Computed values

reaction Ru(dmpd)* → Ru(CH3C(CH2)CC(CH2)CH3)* + H* on Ru(10-11), dmpd: 2,4-dimethylpentadienyl; RPBE//rev-vdW-DF2; barrier height from the adsorbed reactant to the transition state 0.90 eV
the reaction CH4* → CH3* + H* on Mo(321) precovered with 5.4 C per nm², 1.11 nm² cell; r²SCAN+rVV10//rev-vdW-DF2 (remark: the same calculation in rev-vdW-DF2 missed its lab check on clean surfaces' barriers; the surface itself rearranges; the layer rearranges into a lower form than its reference; the layer has a lower arrangement that the search missed; counts from the reactant's rearranged layer); barrier height from the adsorbed reactant to the transition state 0.40 eV; reverse activation barrier from the separately adsorbed products 1.83 eV